- surface reaction MoCl5* + B* ⟶ MoCl4* + BCl* on the Mo(321) slab: harmonic transition-state theory on r²SCAN+rVV10//rev-vdW-DF2 (remark: the same calculation in rev-vdW-DF2 missed its lab check on barriers; the barrier may be far too high, as the path may not begin at the reactant's lowest pose; further bonds break past the saddle) log10 of the forward rate constant in s⁻¹ (200 °C, per site at unit coverages) -1.7, log10 of the forward rate constant in s⁻¹ (300 °C, per site at unit coverages) 0.8, log10 of the forward rate constant in s⁻¹ (400 °C, per site at unit coverages) 2.5, log10 of the backward rate constant in s⁻¹ (300 °C, per site at unit coverages) -3.5